Computed values

## amorphous InGaZnO$_4$, O atom (of a hydroxyl; neighbours Ga at 1.92 Å (which has 4 O), Zn at 2.16 Å (5 O); H at 0.975 Å; 0.97 Å from the defect) at interstitial H (charge +1; as a hydroxyl; nearest metals Ga at 2.3 Å, Zn at 2.4 Å, Zn at 2.6 Å, In at 2.8 Å and In at 2.8 Å), 1 eV smearing, energy calibration from the experimental ZnO peak position
LAK with a full core hole on r2SCAN geometries results
remark: not checked against measurements; a learned potential made the glass; includes a lasting rearrangement of the glass
O K-edge absorption cross section at the 1st of 2 peaks: 1.27 Mb
maximum cross-section σ$_{max}$ of O K-edge absorption peak 2 of 2: 0.54 Mb

## a-InGaO (In:Ga = 1:1), O atom (neighbours In at 2.09 Å (which has 5 O), In at 2.09 Å (5 O), In at 2.15 Å (6 O); 2.42 Å from the defect) at an O vacancy (charge +2; the missing O was bonded to 3 In and 1 Ga; nearest metals Ga at 2.0 Å, In at 2.3 Å, In at 2.5 Å, In at 2.7 Å and In at 3.3 Å), 1 eV smearing, energy calibration from the experimental ZnO peak position
r2SCAN with half a core hole results
remark: not checked against measurements; a learned potential made the glass
O K-edge absorption cross section at the 1st of 3 peaks: 0.88 Mb
maximum cross-section σ$_{max}$ of O K-edge absorption peak 2 of 3: 0.98 Mb
O K-edge absorption cross section at the 3rd of 3 peaks: 0.97 Mb